Computed values

Q: What does r2SCAN+rVV10 shifted to the HSE06 gap give for monoclinic As2I2SeTe (Pm, No. 6)?
A: The refractive index (589 nm, 19° from c) is 3.95, the refractive index at 589 nm in a direction 18° from the a axis is 4.83 and the refractive index along the b axis at 589 nm is 6.41.

Task: estimate the r2SCAN+rVV10 shifted to the HSE06 gap result for Rb3Bi2SbTe6 (C2/m).
Answer: refractive index at 589 nm normal to the ab plane 3.68, refractive index along the b axis at 589 nm 5.20 and index of refraction for a-polarized light (589 nm) 5.21

Q: What does r2SCAN shifted to the HSE06 gap give for orthorhombic Cl8LiNb3 (Cmce, No. 64)?
A: The index of refraction for a-polarized light (589 nm) is 2.03, the refractive index along the b axis at 589 nm is 1.97 and the refractive index nc at 589 nm is 1.98.

Q: What does r2SCAN shifted to the HSE06 gap give for trigonal CeF6LiNa (P-31c, No. 163)?
A: The index of refraction at 589 nm for light polarized perpendicular to the c-axis is 1.55 and the refractive index nc at 589 nm is 1.48.

Task: estimate the r2SCAN shifted to the HSE06 gap result for triclinic B4F2HgO6 (P-1, No. 2).
Answer: index of refraction at 589 nm almost perpendicular to the ab-plane 1.54, refractive index at 589 nm for light polarized at 56° to b 1.63 and refractive index at 589 nm in a direction 29° from the a axis 1.71

Q: What does r2SCAN+rVV10 shifted to the HSE06 gap give for trigonal Br2Cl4Zr3 (P3m1, No. 156)?
A: The index of refraction at 589 nm for light polarized perpendicular to the c-axis is 5.11 and the refractive index nc at 589 nm is 2.42.

Q: What does r2SCAN+rVV10 shifted to the HSE06 gap give for rhombohedral NaPaS6Y2 (R3, No. 146)?
A: The index of refraction at 589 nm for light polarized perpendicular to the c-axis is 2.46 and the refractive index nc at 589 nm is 2.45.

Q: What does r2SCAN+rVV10 shifted to the HSE06 gap give for rhombohedral Cl6InTa (R-3m, No. 166)?
A: The index of refraction at 589 nm for light polarized perpendicular to the c-axis is 2.22 and the refractive index nc at 589 nm is 2.31.